{"compound": "HfTlS2Cl", "space_group": "P21/m", "system": "uniaxial strain ∥ [010]: +1.5%", "method": "PBEsol", "E_strained − E_unstrained [meV atom⁻¹]": 1.410, "uniaxial stress (tension positive) [GPa]": 1.181}
{"compound": "AlAgS2", "space_group": "P3m1", "system": "(10-10) in-plane biaxial strain of +1%, no out-of-plane cell relaxation", "method": "r2SCAN", "E_strained − E_unstrained [meV atom⁻¹]": 2.332, "mean in-plane stress (negative in compression) [GPa]": 1.995}
{"compound": "BaAg2SnS2Se2", "space_group": "C2", "system": "-2% biaxial strain in the (001) plane", "method": "PBEsol", "E_strained − E_unstrained [meV atom⁻¹]": 3.250, "mean in-plane stress (negative in compression) [GPa]": -1.029}
{"compound": "beta-BeO", "system": "(110) plane strained biaxially by +4.5%", "method": "AM05", "E_strained − E_unstrained [meV atom⁻¹]": 37.91, "mean in-plane stress (negative in compression) [GPa]": 18.43}
{"compound": "In2AgCuSe2Te2", "space_group": "P1", "system": "applied [010]–[100] shear of +2.25%", "method": "PBEsol+D3", "E_strained − E_unstrained [meV atom⁻¹]": 0.961, "shearing stress (τ) [GPa]": 0.486}
{"compound": "Li4RaSb2", "space_group": "R-3m", "system": "-0.5% biaxial strain in the (0001) plane", "method": "r2SCAN", "E_strained − E_unstrained [meV atom⁻¹]": 0.322, "mean in-plane stress (negative in compression) [GPa]": -0.403}
{"compound": "MgZn4SSe4", "space_group": "I-4m2", "system": "+2% uniaxial strain along [001]", "method": "vdW-DF3-opt2", "E_strained − E_unstrained [meV atom⁻¹]": 1.117, "uniaxial stress (tension positive) [GPa]": 0.927}
{"compound": "B1 BaO", "system": "(001) plane strained biaxially by +1%", "method": "rigid-ion Morse (force field)", "E_strained − E_unstrained [meV atom⁻¹]": 1.877, "mean in-plane stress (negative in compression) [GPa]": 1.405}
{"compound": "Mg2Ge2PBi3", "space_group": "C2", "system": "+4.5% shear strain between [001] and [010]", "method": "r²SCAN+rVV10", "E_strained − E_unstrained [meV atom⁻¹]": 3.376, "shearing stress (τ) [GPa]": 0.828}
{"compound": "monoclinic AlNbO4", "space_group": "C2/m", "system": "-1.5% uniaxial strain along [010]", "method": "r2SCAN", "E_strained − E_unstrained [meV atom⁻¹]": 2.413, "uniaxial stress (tension positive) [GPa]": -4.390}
{"compound": "double perovskite NbAlSr2O6", "system": "(110) plane strained biaxially by -1%", "method": "r2SCAN", "E_strained − E_unstrained [meV atom⁻¹]": 2.942, "mean in-plane stress (negative in compression) [GPa]": -4.060}
{"compound": "InSe", "space_group": "C2/m", "system": "(100) plane strained biaxially by -0.75%", "method": "rVV10", "remark": "doubtful: it relaxed to a cell whose proportions differ from the given one's by over 8%", "E_strained − E_unstrained [meV atom⁻¹]": 0.513, "mean in-plane stress (negative in compression) [GPa]": -0.398}
{"compound": "SnZn2SiO6", "space_group": "R3", "system": "(11-20) plane strained biaxially by +3.6%", "method": "r2SCAN", "E_strained − E_unstrained [meV atom⁻¹]": 27.97, "mean in-plane stress (negative in compression) [GPa]": 12.02}
{"compound": "2H-WS2", "space_group": "P63/mmc", "system": "+4.5% shear strain between [0001] and [1-100]", "method": "rev-vdW-DF2", "E_strained − E_unstrained [meV atom⁻¹]": 1.868, "shearing stress (τ) [GPa]": 0.666}
{"compound": "Sr2CdSb2", "space_group": "Cmc21", "system": "-0.5% uniaxial strain along [001]", "method": "r2SCAN", "E_strained − E_unstrained [meV atom⁻¹]": 0.070, "uniaxial stress (tension positive) [GPa]": -0.138}
{"compound": "ZrCdAg2S4", "space_group": "I-42m", "system": "(100) plane strained biaxially by -1.5%", "method": "vdW-DF-C09", "remark": "doubtful: this method may have relaxed the cell to another structure than the given one", "E_strained − E_unstrained [meV atom⁻¹]": 0.047, "mean in-plane stress (negative in compression) [GPa]": 0.037}
{"compound": "ordered Al0.5In0.5N", "space_group": "P-4m2", "system": "uniaxial strain ∥ [100]: +2%", "method": "PET-OMat-S (machine-learned potential)", "E_strained − E_unstrained [meV atom⁻¹]": 3.512, "uniaxial stress (tension positive) [GPa]": 4.291}
{"compound": "Ga3Al2P2Sb3", "space_group": "R3m", "system": "+0.5% biaxial strain in the (0001) plane", "method": "PBEsol", "E_strained − E_unstrained [meV atom⁻¹]": 0.547, "mean in-plane stress (negative in compression) [GPa]": 0.694}
{"compound": "AlB2-type TaB2", "space_group": "P6/mmm", "system": "(10-10) in-plane biaxial strain of +2.4%, no out-of-plane cell relaxation", "method": "PET-MAD-S 1.6 (machine-learned potential)", "E_strained − E_unstrained [meV atom⁻¹]": 18.75, "mean in-plane stress (negative in compression) [GPa]": 13.15}
{"compound": "ordered AlP0.8As0.2", "space_group": "I-4m2", "system": "uniaxially strained by -3.6% along [100], zero transverse strain", "method": "r2SCAN", "E_strained − E_unstrained [meV atom⁻¹]": 14.80, "uniaxial stress (tension positive) [GPa]": -6.431}
{"compound": "InTlSeCl6", "space_group": "I-4", "system": "uniaxial strain ∥ [001]: -1.6%", "method": "MACE-MPA-0 (machine-learned potential)", "E_strained − E_unstrained [meV atom⁻¹]": 0.245, "uniaxial stress (tension positive) [GPa]": -0.166}
{"compound": "AlGa3InN5", "space_group": "R3m", "system": "(0001) plane strained biaxially by -0.8%", "method": "PET-OMat-S (machine-learned potential)", "E_strained − E_unstrained [meV atom⁻¹]": 1.811, "mean in-plane stress (negative in compression) [GPa]": -2.973}
{"compound": "InSc2YN4", "space_group": "P4/mmm", "system": "(001) plane strained biaxially by +1%", "method": "r2SCAN", "E_strained − E_unstrained [meV atom⁻¹]": 2.733, "mean in-plane stress (negative in compression) [GPa]": 3.627}
{"compound": "MgO", "space_group": "P42/mnm", "system": "uniaxially strained by -1.5% along [110], zero transverse strain", "method": "SCAN+rVV10", "E_strained − E_unstrained [meV atom⁻¹]": 2.072, "uniaxial stress (tension positive) [GPa]": -2.907}
{"compound": "CdCa4SrSe6", "space_group": "C2/m", "system": "(010) plane strained biaxially by -2.4%", "method": "PET-OMat-S (machine-learned potential)", "E_strained − E_unstrained [meV atom⁻¹]": 9.466, "mean in-plane stress (negative in compression) [GPa]": -2.392}
{"compound": "LuY2LaO6", "space_group": "P3m1", "system": "(0001) plane strained biaxially by -1.5%", "method": "PBEsol", "E_strained − E_unstrained [meV atom⁻¹]": 5.366, "mean in-plane stress (negative in compression) [GPa]": -4.243}
{"compound": "ScLaNa2SeS3", "space_group": "Pm", "system": "(010) in-plane biaxial strain of +2%, no out-of-plane cell relaxation", "method": "PBEsol", "E_strained − E_unstrained [meV atom⁻¹]": 5.795, "mean in-plane stress (negative in compression) [GPa]": 1.928}
{"compound": "WMo2Cr", "space_group": "F-43m", "system": "-2.25% biaxial strain in the (001) plane", "method": "MACE-MPA-0 (machine-learned potential)", "E_strained − E_unstrained [meV atom⁻¹]": 28.96, "mean in-plane stress (negative in compression) [GPa]": -14.21}
{"compound": "NbAs2", "space_group": "C2/m", "system": "(100) plane strained biaxially by +3%", "method": "r2SCAN", "E_strained − E_unstrained [meV atom⁻¹]": 25.25, "mean in-plane stress (negative in compression) [GPa]": 7.091}
{"compound": "Sr2TeBr2", "space_group": "R-3m", "system": "uniaxial strain ∥ [0001]: +1.5%", "method": "rVV10", "E_strained − E_unstrained [meV atom⁻¹]": 0.434, "uniaxial stress (tension positive) [GPa]": 0.249}
{"compound": "Bi3SbS4Br4", "space_group": "P1", "system": "(100) plane strained biaxially by +1.2%", "method": "r²SCAN+D3(BJ)", "E_strained − E_unstrained [meV atom⁻¹]": 1.270, "mean in-plane stress (negative in compression) [GPa]": 0.593}
{"compound": "Ga2AlInTeSe3", "space_group": "Cm", "system": "(100) plane strained biaxially by -0.8%", "method": "r²SCAN+D3(BJ)", "E_strained − E_unstrained [meV atom⁻¹]": 1.099, "mean in-plane stress (negative in compression) [GPa]": -0.810}